First-principles data

As measured, HfNiSn (F-43m) has a density of 10.5 g/cm³ (AgAsMg type, powder, X-ray density). Within r²SCAN, half-Heusler HfNiSn (space group F4̄3m) is found to have a crystallographic density Dx of 10.53 g/cm3, a decomposition energy (negative if stable) of -199 meV/atom and a cohesive energy Ec of 5.44 eV atom⁻¹. As measured, PbSeO3 (monoclinic, P21/m) has a density of 7 g/cm³ (298 K). monoclinic PbSeO₃ (space group P2₁/c) was studied in GGA-PBE, where its crystallographic density Dx equals 6.26 g/cm3, its decomposition energy (negative if stable) equals 7 meV/atom and its cohesive energy Ec equals 4.02 eV atom⁻¹. MnTi5Ta2O16 (space group Pmmm) was studied in r2SCAN+U, where its crystallographic density Dx equals 5.78 g/cm3 and its decomposition energy (negative if stable) equals 36 meV/atom. Within r²SCAN, Si7P3H13 (space group R3) is found to have a crystallographic density Dx of 0.94 g/cm3, a decomposition energy (negative if stable) of 19 meV/atom and a cohesive energy Ec of 3.21 eV atom⁻¹. Within r2SCAN+rVV10, triclinic Li₁₁P₂S₉Cl₃ (space group P1) is found to have a crystallographic density Dx of 1.88 g/cm3, a decomposition energy (negative if stable) of 34 meV/atom and a cohesive energy Ec of 3.61 eV atom⁻¹. Within r²SCAN, tetragonal Mg₂SiS₄ (space group I4̄) is found to have a crystallographic density Dx of 2.18 g/cm3, a decomposition energy (negative if stable) of 94 meV/atom and a cohesive energy Ec of 4.08 eV atom⁻¹. rhombohedral MgBe₄CN₂ (space group R3̄m) was studied in GGA-PBE, where its crystallographic density Dx equals 2.82 g/cm3, its decomposition energy (negative if stable) equals 11 meV/atom and its cohesive energy Ec equals 5.07 eV atom⁻¹. Within r2SCAN+rVV10, Cs3LaV2O8 (space group P-3m1) is found to have a crystallographic density Dx of 4.61 g/cm3, a decomposition energy (negative if stable) of -16 meV/atom and a cohesive energy Ec of 5.62 eV atom⁻¹. orthorhombic BaCdS₂ (space group Pnma) was studied in r²SCAN, where its crystallographic density Dx equals 4.77 g/cm3, its decomposition energy (negative if stable) equals 17 meV/atom and its cohesive energy Ec equals 3.87 eV atom⁻¹. Within r²SCAN, LiHoSe2 (space group R-3m) is found to have a crystallographic density Dx of 5.98 g/cm3 and a decomposition energy (negative if stable) of -56 meV/atom. When AuIn2 (Fm-3m) is measured, the density is 10.3 g/cm³. Within r²SCAN, tetragonal AuIn₂ (space group I4/mcm) is found to have a crystallographic density Dx of 10.64 g/cm3, a decomposition energy (negative if stable) of 120 meV/atom, a cohesive energy Ec of 2.93 eV atom⁻¹ and a N(EF) of 0.35 per eV per atom. Within r2SCAN+U, NiGaF6 (space group P-1) is found to have a crystallographic density Dx of 4.56 g/cm3 and a decomposition energy (negative if stable) of 35 meV/atom. rhombohedral LiEuTi₂O₆ (space group R3) was studied in r²SCAN, where its crystallographic density Dx equals 4.79 g/cm3 and its cohesive energy Ec equals 6.17 eV atom⁻¹. rhombohedral Li₃Fe₅O₁₂ (space group R3) was studied in r2SCAN+U, where its crystallographic density Dx equals 4.25 g/cm3, its decomposition energy (negative if stable) equals 137 meV/atom and its N(EF) equals 0.25 per eV per atom. Within r²SCAN, L12 ZrRh₃ (space group Pm3̄m) is found to have a crystallographic density Dx of 10.95 g/cm3, a cohesive energy Ec of 6.24 eV atom⁻¹ and a N(EF) of 0.81 per eV per atom. cubic Ca₅Rh₆Ge₆ (space group Im3̄m) was studied in r²SCAN, where its crystallographic density Dx equals 6.42 g/cm3, its cohesive energy Ec equals 4.64 eV atom⁻¹ and its N(EF) equals 0.69 per eV per atom.